First-principles data

| crystal | symmetry | case | functional | remark | calculated bandgap energy [eV] | observed |
|---|---|---|---|---|---|---|
| BaSr3Hf2Se8 | Pm | - | r²SCAN | - | 2.5 | - |
| CaTi2WO8 | C2/m | - | HSEsol+SOC | - | 3.5 | - |
| BaPtPdIn2 | P4/nmm | (100) slab, t_film = 7.1 Å | WC | - | 0.0 | - |
| KNaCd2BiSb | Cm | - | HSE | - | 0.0 | - |
| Ag2SeO4 | Fddd | (001) slab, t_film = 15.7 Å | HSE | - | 2.5 | - |
| ordered Mg0.8Zn0.2In | P4/mmm | - | HISS | - | 0.0 | - |
| Fe6Co | R-3m | - | HISS | - | 0.0 | - |
| HgSb2 | - | (110) film, about 10 Å thick, with P for the outermost Sb | HSE | - | 0.0 | - |
| VNbO4 | Cmm2 | (010) slab, t_film = 10.0 Å | HISS | - | 0.0 | - |
| Ba2LaAg6 | P6/mmm | (10-10) slab, t_film = 14.4 Å | HSE | - | 0.0 | - |
| Ba2CaTi3F18 | Immm | - | HSE | - | 6.8 | - |
| Sr2LaAg6 | - | film, in (10-10) orientation,, thickness ≈ 14 Å, indexed as {11-20} in the underlying hexagonal cell, Au substituted for the outermost Ag | HSE | - | 0.0 | - |
| NaCa3Bi2H | Immm | - | HISS+SOC | - | 1.3 | - |
| Ta5Nb3N8 | Amm2 | - | HSE12s | - | 0.0 | - |
| InHf2Zr3N4 | C2/m | - | GGA-PBEsol | - | 0.0 | - |
| MgBeGe2P4 | C2 | - | N12-SX | - | 2.0 | - |
| PdNiSn2 | P-3m1 | (11-20) slab, t_film = 8.0 Å | HSE12s | - | 0.0 | - |
| Ba3Mg2 | P4/mmm | (101) surface, 16.8 Å film | HSE03 | - | 0.0 | - |
| Ga6Se3S2 | C2/m | - | r²SCAN | - | 0.0 | - |
| ordered Mg0.5Zn0.5S | Pnma | (001) slab, t_film = 6.9 Å | PBEsol+D3(BJ) | - | 2.7 | - |
| WO3 | R-3c | - | r²SCAN | doubtful: two programs disagree under PBEsol | 1.3 | WO3 (P21/c): band gap = 2.7 eV |
| Rb2PdH2 | I4/mmm | (001) slab, t_film = 12.7 Å | r²SCAN | - | 1.4 | - |
| AgGaP2S6 | C2 | - | r²SCAN | - | 1.4 | - |
| Ir5CuAl4 | P4/mmm | (110) surface, 4.2 Å film | HSE | - | 0.0 | - |